r2SCAN+D3(BJ)-ATM gives the magnesium yttrium fluoride MgY2F8 (#12) (+1.5% uniaxial deformation along [010]) a static permittivity of 8.3. PBEsol gives CsAgMgTe2 (I-4m2) (+1.5% uniaxial strain along [100]) a static permittivity of 10.8. PBEsol predicts that the rubidium cadmium fluoride Rb2CdF4 (#139) (biaxially strained by -0.8% in the (001) plane) has a static permittivity of 13.9. PBEsol gives Ba2MgCdZn2Se6 (#12) (biaxially strained by -1.6% in the (010) plane) a static permittivity of 15.8. PBEsol predicts that HfZrSi2O8 (#119) has a static permittivity of 12.4. PBEsol gives the strontium aluminum oxide SrAl2O4 (#5) (biaxially strained by -0.75% in the (010) plane) a static permittivity of 12.4. r²SCAN gives Cs6Au4BrCl (#139) a static permittivity of 8.2. PBEsol gives AgHgPSe4 (#7) (remark: doubtful) a static permittivity of 16.0. PBEsol predicts that Sr2Ca2Cd2As2SbP (Cm) (remark: doubtful) has a static permittivity of 18.7. r²SCAN predicts that Mg2Zn2S2SeTe (#6) has a static permittivity of 8.3. PBEsol predicts that As2O3 (P31c) (at 2.5 GPa) has a static permittivity of 13.0. In experiments on As2O3 (senarmontite type, Fd-3m) at ambient pressure, the static permittivity is 3.3. r²SCAN gives RbKPo (#119) a static permittivity of 5.9.